compound & case & functional & remark & infrared intensity (per cell, field normal to the surface) [km/mol] \\
\hline
hydroxylated α-Al2O3(0001) with a bridging OH density of 15.3 nm⁻² & band of the Al-O stretch of OH bonded to two Al and Hf (mixed with the Hf-O stretch of OH bonded to Hf; one mode per cell) at the reacting site after the step O-HfCl3* + H2O → O-HfCl2(OH)* + HCl (earlier: HfCl4 binds at O-H and loses Cl as HCl), 1.4 nm² supercell & DFT-PBEsol & not checked against measurements; the product may have lower forms; less sure, as it couples to atoms that were held & 5.2 \\
Si(100)-(2×1)-H phase with all dimers doubly occupied as H–Si–Si–H & band of the Si-C stretch of CH2 bonded to C and Si (one mode per cell) at the reacting site after the step Si-H* + Si(nPr)Cl3 → Si-Si(nPr)Cl2* + HCl, 1.2 nm² supercell & DFT-PBEsol & not checked against measurements; the product may have lower forms & 6.6 \\